DFT results

- orthorhombic perovskite InO$_{3}$Y: r2SCAN crystallographic density D$_{x}$ 6.47 g/cm^3, energy above the convex hull of competing phases 44 meV per atom, cohesive energy of the solid 5.83 eV atom⁻¹
- elpasolite Br$_{6}$Cs$_{2}$LaNa [#225]: r2SCAN+rVV10 crystallographic density D$_{x}$ 4.00 g/cm^3, energy above the convex hull of competing phases 24 meV per atom, cohesive energy of the solid 3.69 eV atom⁻¹; vs experiment: Br6Cs2LaNa (phase not stated): density 3.9 g/cm³ (Ce-doped)
- MoNi$_{3}$ [#59]: r2SCAN crystallographic density D$_{x}$ 9.80 g/cm^3, energy above the convex hull of competing phases -16 meV per atom, cohesive energy of the solid 4.93 eV atom⁻¹, total density of states (TDOS) at E$_{F}$ 0.76 per eV per atom
- Gd$_{7}$LaNi$_{8}$O$_{16}$ [#2]: HSE06 crystallographic density D$_{x}$ 6.24 g/cm^3, energy above the convex hull of competing phases 119 meV per atom
- AgAlSe$_{4}$Zn$_{2}$ [#121]: r2SCAN crystallographic density D$_{x}$ 5.10 g/cm^3, energy above the convex hull of competing phases 10 meV per atom, cohesive energy of the solid 3.22 eV atom⁻¹
- Al$_{6}$Lu$_{17}$MoO$_{36}$ [#1]: r2SCAN crystallographic density D$_{x}$ 8.58 g/cm^3, energy above the convex hull of competing phases 54 meV per atom, cohesive energy of the solid 6.99 eV atom⁻¹
- Pr24Mg7Nb [P4/mmm]: r2SCAN crystallographic density D$_{x}$ 5.86 g/cm^3, energy above the convex hull of competing phases 81 meV per atom, total density of states (TDOS) at E$_{F}$ 1.13 per eV per atom
- YTi4N6 [C2/m]: r2SCAN crystallographic density D$_{x}$ 4.94 g/cm^3, energy above the convex hull of competing phases 192 meV per atom, cohesive energy of the solid 6.33 eV atom⁻¹, total density of states (TDOS) at E$_{F}$ 0.23 per eV per atom
- BHf [#166]: r2SCAN crystallographic density D$_{x}$ 11.90 g/cm^3, cohesive energy of the solid 7.05 eV atom⁻¹, total density of states (TDOS) at E$_{F}$ 0.297 per eV per atom; vs experiment: BHf (cubic, Fm-3m): density 12.8 g/cm³ (theoretical density)
- ErFS [#129]: r2SCAN+rVV10 crystallographic density D$_{x}$ 7.83 g/cm^3, energy above the convex hull of competing phases -29 meV per atom; vs experiment: density 7.63 g/cm³ (tetragonal PbFCl type, X-ray density)
- quadruple perovskite Cr$_{4}$Cu$_{3}$O$_{12}$Y: r2SCAN+U crystallographic density D$_{x}$ 5.90 g/cm^3, energy above the convex hull of competing phases -18 meV per atom
- Ti2PtSi2 [P4/mbm]: r2SCAN crystallographic density D$_{x}$ 7.84 g/cm^3, energy above the convex hull of competing phases 21 meV per atom, cohesive energy of the solid 5.80 eV atom⁻¹, total density of states (TDOS) at E$_{F}$ 0.59 per eV per atom
- Zr5SiSb3 [P63/mcm]: r2SCAN+rVV10 crystallographic density D$_{x}$ 7.54 g/cm^3, energy above the convex hull of competing phases -27 meV per atom, cohesive energy of the solid 5.72 eV atom⁻¹, total density of states (TDOS) at E$_{F}$ 0.41 per eV per atom
- HI$_{2}$Pr [#160]: r2SCAN crystallographic density D$_{x}$ 5.38 g/cm^3, energy above the convex hull of competing phases -73 meV per atom
- NaO$_{8}$V$_{3}$ [#11]: r2SCAN crystallographic density D$_{x}$ 3.22 g/cm^3, energy above the convex hull of competing phases 21 meV per atom, cohesive energy of the solid 5.63 eV atom⁻¹
- Ca$_{2}$N$_{2}$Pt [#71]: r2SCAN crystallographic density D$_{x}$ 6.72 g/cm^3, energy above the convex hull of competing phases 151 meV per atom, cohesive energy of the solid 4.59 eV atom⁻¹
- Ag4O3 [I41/amd]: r2SCAN crystallographic density D$_{x}$ 7.07 g/cm^3, energy above the convex hull of competing phases 18 meV per atom, cohesive energy of the solid 2.98 eV atom⁻¹
- K2MgMo2O8·2H2O [P-1]: r2SCAN+rVV10 crystallographic density D$_{x}$ 3.13 g/cm^3, energy above the convex hull of competing phases -15 meV per atom, cohesive energy of the solid 4.82 eV atom⁻¹; vs experiment: density 3.037 g/cm³ (triclinic, X-ray density, X-ray powder diffraction)
- GaTe [#166]: r2SCAN+D4 crystallographic density D$_{x}$ 5.35 g/cm^3, energy above the convex hull of competing phases 5 meV per atom; vs experiment: GaTe (monoclinic, C2/m): density 5.44 g/cm³
- As$_{24}$Ga$_{31}$RuSb$_{8}$ [#8]: r2SCAN+rVV10 crystallographic density D$_{x}$ 5.47 g/cm^3, energy above the convex hull of competing phases 66 meV per atom, cohesive energy of the solid 3.39 eV atom⁻¹, total density of states (TDOS) at E$_{F}$ 0.00 per eV per atom
- Al$_{6}$MoZr [#123]: r2SCAN crystallographic density D$_{x}$ 4.52 g/cm^3, energy above the convex hull of competing phases 27 meV per atom, cohesive energy of the solid 4.52 eV atom⁻¹, total density of states (TDOS) at E$_{F}$ 0.29 per eV per atom
- As$_{2}$CaSn$_{2}$ [#166]: r2SCAN+rVV10 crystallographic density D$_{x}$ 5.47 g/cm^3, energy above the convex hull of competing phases -50 meV per atom, cohesive energy of the solid 3.68 eV atom⁻¹, total density of states (TDOS) at E$_{F}$ 0.06 per eV per atom
- In8Al16N23 [P3m1], no spin: r2SCAN crystallographic density D$_{x}$ 4.82 g/cm^3, cohesive energy of the solid 4.96 eV atom⁻¹, total density of states (TDOS) at E$_{F}$ 0.093 per eV per atom
- AgCu$_{2}$PS$_{4}$ [#31]: r2SCAN crystallographic density D$_{x}$ 4.43 g/cm^3, energy above the convex hull of competing phases -2 meV per atom, cohesive energy of the solid 3.57 eV atom⁻¹